- I4/mcm Ba3SiO5(110) on C2/c Y2MoO6(100): r²SCAN+rVV10 with HSE06 band edges band offset VBM(Ba3SiO5) − VBM(Y2MoO6) 0.75 eV, band offset CBM(Ba3SiO5) − CBM(Y2MoO6) 2.36 eV
- SrTiO3(100) (Pm-3m) grown on Cu3NbS4(100) (P-43m): r²SCAN+rVV10 with HSE06 band edges band offset VBM(SrTiO3) − VBM(Cu3NbS4) 0.04 eV, band offset CBM(SrTiO3) − CBM(Cu3NbS4) 0.79 eV
- P42/nmc ZrO2(001) on F-43m GaAs(100): r²SCAN+rVV10 with HSE06 band edges band offset VBM(ZrO2) − VBM(GaAs) -4.53 eV, band offset CBM(ZrO2) − CBM(GaAs) -0.14 eV
- AgInS2(103) (I-42d) grown on CuInSe2(103) (I-42d), coincidence cell 3: HSE06 hybrid DFT (remark: not checked against measurements) band offset VBM(AgInS2) − VBM(CuInSe2) -0.63 eV, band offset CBM(AgInS2) − CBM(CuInSe2) 0.09 eV
- CuAlSe2(103) (I-42d) grown on CuInSe2(103) (I-42d): r²SCAN+rVV10 with dielectric-dependent hybrid r²SCAN band edges (remark: not checked against measurements) band offset VBM(CuAlSe2) − VBM(CuInSe2) -0.31 eV, band offset CBM(CuAlSe2) − CBM(CuInSe2) 1.47 eV
- FeSi(110) (P213) grown on Cu2O(110) (Pn-3m): r²SCAN+rVV10 with HSE06 band edges band offset VBM(FeSi) − VBM(Cu2O) 0.11 eV, band offset CBM(FeSi) − CBM(Cu2O) -0.38 eV
- RbIO3(11-20) (R3m) grown on BaTiO3(110) (P4mm): r²SCAN+rVV10 with HSE06 band edges band offset VBM(RbIO3) − VBM(BaTiO3) 0.10 eV, band offset CBM(RbIO3) − CBM(BaTiO3) 0.40 eV
- Si2N2O(110) (Cmc21) grown on Ag2O3(010) (Fdd2): r²SCAN+rVV10 with HSE06 band edges band offset VBM(Si2N2O) − VBM(Ag2O3) -0.38 eV, band offset CBM(Si2N2O) − CBM(Ag2O3) 4.57 eV
- HfS2(0001) (P-3m1) grown on Ca2AsI(10-14) (R-3m): r²SCAN+rVV10 with HSE06 band edges band offset VBM(HfS2) − VBM(Ca2AsI) -1.59 eV, band offset CBM(HfS2) − CBM(Ca2AsI) -1.85 eV
- F-43m AlP(110) on P2/c Lu2WO6(001): r²SCAN+rVV10 with HSE06 band edges band offset VBM(AlP) − VBM(Lu2WO6) 2.97 eV, band offset CBM(AlP) − CBM(Lu2WO6) 0.49 eV
- P-4m2 AlGaAs2(100) [zincblende (110)] on Pnma YScO3(001): r²SCAN+rVV10 with HSE06 band edges band offset VBM(AlGaAs2) − VBM(YScO3) 2.86 eV, band offset CBM(AlGaAs2) − CBM(YScO3) -1.69 eV
- Ia-3 Ho2O3(110) on P63/mmc InSe(0001): r²SCAN+rVV10 with HSE06 band edges (remark: 4f levels left out) band offset VBM(Ho2O3) − VBM(InSe) -0.41 eV, band offset CBM(Ho2O3) − CBM(InSe) 4.00 eV
- ZrS3(001) (P21/m) grown on ZnTe(110) (F-43m): r²SCAN+rVV10 with HSE06 band edges band offset VBM(ZrS3) − VBM(ZnTe) -1.09 eV, band offset CBM(ZrS3) − CBM(ZnTe) -1.16 eV
- BP(110) (F-43m) grown on MgTa2O6(100) (P42/mnm): r²SCAN+rVV10 with HSE06 band edges band offset VBM(BP) − VBM(MgTa2O6) 3.79 eV, band offset CBM(BP) − CBM(MgTa2O6) 1.29 eV
- WSe2(0001) (P63/mmc) grown on SrGd2O4(100) (Pnma): r²SCAN+rVV10 with HSE06 band edges (remark: 4f levels left out) band offset VBM(WSe2) − VBM(SrGd2O4) -0.03 eV, band offset CBM(WSe2) − CBM(SrGd2O4) -3.71 eV
- YFeO3(100) (Pnma) grown on C(100) (Fd-3m): r²SCAN+rVV10 with HSE06 band edges band offset VBM(YFeO3) − VBM(C) -1.17 eV, band offset CBM(YFeO3) − CBM(C) -2.85 eV
- Tl2BeF4(001) (Pnma) grown on BaTiO3(010) (Amm2): r²SCAN+rVV10 with HSE06 band edges band offset VBM(Tl2BeF4) − VBM(BaTiO3) -0.47 eV, band offset CBM(Tl2BeF4) − CBM(BaTiO3) 1.08 eV
- GaN(11-20) (P63mc) grown on BiO2(100) (C2/c): r²SCAN+rVV10 with HSE06 band edges band offset VBM(GaN) − VBM(BiO2) 1.29 eV, band offset CBM(GaN) − CBM(BiO2) 2.18 eV
- InSe(0001) (P-6m2) grown on BaB2O4(11-20) (R3c): r²SCAN+rVV10 with HSE06 band edges band offset VBM(InSe) − VBM(BaB2O4) 1.34 eV, band offset CBM(InSe) − CBM(BaB2O4) -4.29 eV
- GaAs(110) (F-43m) grown on InGaP2(100) (P-4m2) [zincblende (110)]: r²SCAN+rVV10 with HSE06 band edges (remark: not checked against measurements) band offset VBM(GaAs) − VBM(InGaP2) 0.41 eV, band offset CBM(GaAs) − CBM(InGaP2) -0.07 eV; vs experiment: the interface of Ga0.5In0.5P with GaAs: valence band offset 262 meV (GaAs's edge is the higher, film, lattice-matched, from band gap difference of 483 meV minus measured conduction band offset, infrared intersubband absorption); the interface of GaAs with Ga0.5In0.5P: conduction band offset 0.1 eV (Ga0.5In0.5P's edge is the higher, film, random alloy, type I, approximate, high-pressure photoluminescence)
- SiO2(10-10) (P3221) grown on Sr3BiN(110) (Pm-3m): r²SCAN+rVV10 with HSE06 band edges band offset VBM(SiO2) − VBM(Sr3BiN) -4.83 eV, band offset CBM(SiO2) − CBM(Sr3BiN) 2.31 eV
- CuCrO2(1-102) (R-3m) grown on CdSe(100) (F-43m): r²SCAN+rVV10 with HSE06 band edges band offset VBM(CuCrO2) − VBM(CdSe) 0.14 eV, band offset CBM(CuCrO2) − CBM(CdSe) 2.01 eV
- C2/m AlNbO4(001) on Pnma CuSbS2(001): r²SCAN+rVV10 with HSE06 band edges band offset VBM(AlNbO4) − VBM(CuSbS2) -3.49 eV, band offset CBM(AlNbO4) − CBM(CuSbS2) -0.01 eV
- P63mc BeO(10-10) on I-42d ZnCN2(100): r²SCAN+rVV10 with HSE06 band edges band offset VBM(BeO) − VBM(ZnCN2) -1.16 eV, band offset CBM(BeO) − CBM(ZnCN2) 3.51 eV
- AlInAs2(112) (P-4m2) [zincblende (110)] grown on AlInP2(112) (P-4m2) [zincblende (110)], coincidence cell 2: r²SCAN+rVV10 (remark: not checked against measurements) band offset VBM(AlInAs2) − VBM(AlInP2) 0.48 eV, band offset CBM(AlInAs2) − CBM(AlInP2) -0.19 eV
- I4/mcm TlInTe2(110) on R3m InSe(0001): r²SCAN+rVV10 with HSE06 band edges band offset VBM(TlInTe2) − VBM(InSe) 1.14 eV, band offset CBM(TlInTe2) − CBM(InSe) 0.92 eV
- AlSb(110) (F-43m) grown on CdZnTe2(100) (P-4m2) [zincblende (110)], coincidence cell 3: r²SCAN+rVV10 with HSE06 band edges (remark: this method missed its lab check) band offset VBM(AlSb) − VBM(CdZnTe2) 0.26 eV, band offset CBM(AlSb) − CBM(CdZnTe2) 0.29 eV
- MgBe2N2(10-11) (P-3m1) grown on Ba3In2O6(001) (I4/mmm): r²SCAN+rVV10 with HSE06 band edges band offset VBM(MgBe2N2) − VBM(Ba3In2O6) 1.62 eV, band offset CBM(MgBe2N2) − CBM(Ba3In2O6) 4.93 eV
- InSe(0001) (R3m) grown on CdS(111)A (F-43m): r²SCAN+rVV10 with HSE06 band edges band offset VBM(InSe) − VBM(CdS) -0.21 eV, band offset CBM(InSe) − CBM(CdS) -1.20 eV
- BiFeO3(11-20) (R3c) grown on GaN(110) (F-43m): r²SCAN+rVV10 with HSE06 band edges band offset VBM(BiFeO3) − VBM(GaN) -0.56 eV, band offset CBM(BiFeO3) − CBM(GaN) -0.18 eV
- F-43m CdS(110) on P-4m2 AlInP2(100) [zincblende (110)]: HSE06 hybrid DFT (remark: not checked against measurements) band offset VBM(CdS) − VBM(AlInP2) -0.96 eV, band offset CBM(CdS) − CBM(AlInP2) -1.03 eV
- YOF(0001) (R-3m) grown on CsICl2(01-12) (R-3m): r²SCAN+rVV10 with HSE06 band edges band offset VBM(YOF) − VBM(CsICl2) -0.72 eV, band offset CBM(YOF) − CBM(CsICl2) 2.74 eV